{"compound": "a free-standing (110) film of 6 cation layers cut from non-polar orthorhombic (Pbcn) HfO2", "system": "indexed on a 4.9 × 5.7 × 5.2 Å cell, bare", "method": "r2SCAN+rVV10", "remark": "not checked against measurements", "interlayer separation Δz between cation planes 1 and 2 (plane 1 at the surface, two-face average) [Å]": 3.700, "interlayer separation Δz between cation planes 2 and 3 (plane 1 at the surface, two-face average) [Å]": 3.705, "interlayer separation Δz between cation planes 3 and 4 (plane 1 at the surface, two-face average) [Å]": 3.711}
{"compound": "vacuum-separated ZrO2 (001) slab containing 12 cation planes and constructed from the non-centrosymmetric orthorhombic structure (space group Pca2_1)", "system": "polar c axis, 1 O²⁻ moved from the negative face to the positive face per 1×2 surface supercell of 53 Å²", "method": "r2SCAN+rVV10", "remark": "not checked against measurements", "cation layer 1–2 spacing (numbering from the +P face) [Å]": 2.572, "cation layer 2–3 spacing (numbering from the +P face) [Å]": 2.511, "cation layer 3–4 spacing (numbering from the +P face) [Å]": 2.511, "cation layer 4–5 spacing (numbering from the +P face) [Å]": 2.537, "cation layer 5–6 spacing (numbering from the +P face) [Å]": 2.537, "cation layer 6–7 spacing (numbering from the +P face) [Å]": 2.540}
{"compound": "vacuum-separated Hf0.5Zr0.5O2 (011) slab containing 8 cation planes and constructed from the non-centrosymmetric orthorhombic structure (space group Pca2_1)", "system": "P ∥ c, alternating Hf/Zr planes, 1 H2O(ads)/37 Å² on each face", "method": "r2SCAN+rVV10", "remark": "not checked against measurements; it may have no barrier to the lower form; only metastable", "cation layer 1–2 spacing (numbering from the +P face) [Å]": 1.447, "cation layer 2–3 spacing (numbering from the +P face) [Å]": 1.991, "cation layer 3–4 spacing (numbering from the +P face) [Å]": 1.708, "cation layer 4–5 spacing (numbering from the +P face) [Å]": 1.904, "cation layer 5–6 spacing (numbering from the +P face) [Å]": 1.673, "cation layer 6–7 spacing (numbering from the +P face) [Å]": 1.934}